Computed values

formula  system  theory  remark  result
CCCC* dissociation into CCC* and C* on the Si-terminated Mo3Si(110) surface  -  RPBE//rev-vdW-DF2  not checked against measurements  ΔEr (each adsorbed species calculated separately) 0.94 eV
surface reaction Al(CH3)2Cl2_ads → Al(CH3)2Cl_ads + Cl_ads on NiAl(110), Al/Ni termination  -  RPBE//rev-vdW-DF2  this method puts whole depositions too far uphill  ΔEr (each adsorbed species calculated separately) 0.25 eV
surface reaction CH3C(O)CHC(CH2)O_ads → CH3CCHC(CH2)O_ads + O_ads on CoSi(100), Co/Si termination  -  rev-vdW-DF2  not checked against measurements  ΔEr (each adsorbed species calculated separately) 0.04 eV
the reaction CO2* → CO* + O* on Si-terminated tetragonal MoSi2(112) precovered with 12.1 O per nm²  1.24 nm² cell  rev-vdW-DF2  not checked against measurements; the surface itself rearranges; the layer rearranges into a higher form than its reference, and a lower one may exist; the layer has a lower arrangement that the search missed; may include a further rebuilding of the surface  ΔEr (each adsorbed species calculated separately) -0.46 eV
a-Si3N4 surface bearing 4.3 NH2 groups and 4.3 NH groups per nm²  reaction Mo(CO)6 → MoC6O6(NH2)* (in which the surface's Si-N bond parts, with what it took from the surface in brackets) at a full inhibitor layer of butanal (bound by butanal → C4H8O*; 0.9 per nm²), 1.16 nm² cell  r2SCAN+rVV10  not checked against measurements; its edge-sharing tetrahedra may be unusually reactive; one patch of a glass that a learned potential made; the slab has a lower form  ΔEr for forming the adsorbed products from the non-interacting reactants -0.51 eV
the reaction CH3CH(CH2)CH2* → CH3C(CH2)CH2* + H* on Al/Ir-terminated IrAl(110)  -  r2SCAN+rVV10//rev-vdW-DF2  not checked against measurements  ΔEr (each adsorbed species calculated separately) -0.73 eV
the reaction CH2CN* → CHCN* + H* on Ni(111)  -  optB88-vdW//rev-vdW-DF2  not checked against measurements  ΔEr (each adsorbed species calculated separately) 0.18 eV
Si4O5N2 with an amorphous structure  reaction Si-O + HF → Si-F + H-O of one molecule with one Si-O bond, at one 1.61 Å bond picked as typical, with the attacked Si bonded to 2 O and 2 N, and the leaving O to 2 Si at an angle of 167° to the bond  PBE0-D3(BJ) on r2SCAN+rVV10 geometries  the same calculation in r2SCAN+rVV10 missed its lab check on reaction energies; a learned potential made the glass  overall reaction energy from the free gas molecule and guest-free glass to the product (negative if downhill) 0.30 eV
Ta(NH)Br3* → TaNBr3* + H* on the N-terminated ε-TaN(10-11) surface  -  optB88-vdW//rev-vdW-DF2  this method puts whole depositions too far uphill  ΔEr (each adsorbed species calculated separately) -1.23 eV
bare TiN(100)  reaction HfCl4 → HfCl3* + Cl* at a full inhibitor layer of ethanol (bound by EtOH → C2H5O* + ½ H2; 6.7 per nm²), 1.78 nm² cell  rev-vdW-DF2//r2SCAN+rVV10  not checked against measurements  ΔEr for forming the adsorbed products from the non-interacting reactants -0.40 eV
clean (110) facet of W  reaction MoCp2H2 → MoH(C5H5)2* + H* (MoCp2H2 = bis(cyclopentadienyl)dihydridomolybdenum) at a full inhibitor layer of acetylacetone (enol) (bound by Hacac → C5H7O2* + ½ H2; 2.7 per nm²), 1.48 nm² cell  optB88-vdW//r2SCAN+rVV10  not checked against measurements; other bonds change too; the inhibitors move aside, over an unknown barrier  ΔEr for forming the adsorbed products from the non-interacting reactants 2.18 eV
loss of one H atom from adsorbed CH3N to the surface, forming CH2N* and H*, on Si-terminated NbSi2(10-12)  -  optB88-vdW//rev-vdW-DF2  not checked against measurements; the surface itself rearranges  ΔEr (each adsorbed species calculated separately) 0.26 eV